Calculated properties

PBEsol+D3(BJ) run on Ba₃AsPS₈ (P3m1) finished: formation enthalpy = -1.45 eV atom⁻¹
r2SCAN+SOC run on NbAu₄ (I4/mmm) (remark: doubtful: it includes the strain energy of another functional's geometry) finished: formation enthalpy = -0.12 eV atom⁻¹
r2SCAN run on ScRu₄Sn₃ (I4/mmm) finished: formation enthalpy = -0.39 eV atom⁻¹
PET-OMAD-S (machine-learned potential) run on Ta2Mo2C3 (C2/m) finished: formation enthalpy = -0.45 eV atom⁻¹
PBEsol run on MgSc2Hf (P4/mmm) finished: formation enthalpy = -0.03 eV atom⁻¹
HSE06 run on HfNb₂P (Cmcm) (remark: doubtful: it includes the strain energy of another functional's geometry) finished: formation enthalpy = -0.92 eV atom⁻¹
r2SCAN+D3(BJ) run on Zr₂TiSe₆ (P-31m), two-dimensional crystal, 1 layer thick finished: formation enthalpy = -1.38 eV atom⁻¹
r2SCAN run on FeCoPt₄Ni₆ (Immm) finished: formation enthalpy = -0.16 eV atom⁻¹
LDA run on CoNiIn₆ (Pmn2₁) (remark: doubtful: it includes the strain energy of another functional's geometry) finished: formation enthalpy = -0.03 eV atom⁻¹
r2SCAN+SOC run on HfZrTi2N4 (R-3m) (remark: doubtful: it includes the strain energy of another functional's geometry) finished: formation enthalpy = -1.89 eV atom⁻¹
HSE06 run on Rb₂ZrSb₂ (Ibam) finished: formation enthalpy = -0.60 eV atom⁻¹
rVV10 run on PtSSe (Pm), two-dimensional crystal, 1 layer thick finished: formation enthalpy = -0.29 eV atom⁻¹
PBEsol run on In₃GaAl₂P₆ (C222) finished: formation enthalpy = -0.35 eV atom⁻¹
PBEsol run on FeRhS₄ (P2₁/c) finished: formation enthalpy = -0.63 eV atom⁻¹
MACE-MPA-0 (machine-learned potential) run on AuSn₂Sb (R3m) finished: formation enthalpy = -0.05 eV atom⁻¹
r2SCAN+rVV10 run on CoPt3Se6 (R-3) finished: formation enthalpy = -0.26 eV atom⁻¹
revTPSS run on In₃ScO₆ (R-3) (remark: doubtful: it includes the strain energy of another functional's geometry) finished: formation enthalpy = -2.05 eV atom⁻¹
PET-OMat-S (machine-learned potential) run on YbZn₂As₂ (P-3m1) (remark: doubtful: it relaxed to a cell whose proportions differ from the given one's by over 8%) finished: formation enthalpy = -0.56 eV atom⁻¹
PET-OMAD-S (machine-learned potential) run on ZnSnAsSb (Cc) finished: formation enthalpy = -0.08 eV atom⁻¹
BEEF-vdW run on In2SbSe (P4/mmm) (remark: doubtful: it includes the strain energy of another functional's geometry) finished: formation enthalpy = -0.22 eV atom⁻¹
MS1 run on antiferroelectric NaCN (remark: doubtful: it includes the strain energy of another functional's geometry) finished: formation enthalpy = -0.28 eV atom⁻¹ [expt.: NaCN (Fm-3m): formation enthalpy = -87.5 kJ/mol, or -0.302 eV/atom (298 K)]
HSE06 run on Cd₂HgO₃ (Imm2) (remark: doubtful: it includes the strain energy of another functional's geometry) finished: formation enthalpy = -0.72 eV atom⁻¹
r2SCAN+D3(BJ) run on Ba₂SrB₂O₆ (C2/m) (remark: doubtful: it includes the strain energy of another functional's geometry) finished: formation enthalpy = -3.12 eV atom⁻¹
MACE-MPA-0 (machine-learned potential) run on Ga₄Se₃S₂ (C2/m) finished: formation enthalpy = -0.45 eV atom⁻¹
vdW-DF2 run on Na5HClF3 (Cm) (remark: doubtful: it includes the strain energy of another functional's geometry) finished: formation enthalpy = -2.33 eV atom⁻¹
r2SCAN run on Y₂CN₂O₂ (P-3m1) finished: formation enthalpy = -2.43 eV atom⁻¹
r2SCAN run on InGa₄P₃NSb (Cm) finished: formation enthalpy = -0.32 eV atom⁻¹
SOGGA run on Na2CuAs (Cmcm) finished: formation enthalpy = -0.29 eV atom⁻¹
BLYP run on Sc5CuS8 (F-43m) (remark: doubtful: it includes the strain energy of another functional's geometry) finished: formation enthalpy = -1.79 eV atom⁻¹
LDA run on Pd₁₃Te₃ (Fd-3m) (remark: doubtful: it includes the strain energy of another functional's geometry) finished: formation enthalpy = -0.14 eV atom⁻¹
PBEsol run on Pt₅Au₄ (I4/mmm) finished: formation enthalpy = 0.06 eV atom⁻¹
PBEsol run on Fe4PtPd (F-43m) finished: formation enthalpy = -0.04 eV atom⁻¹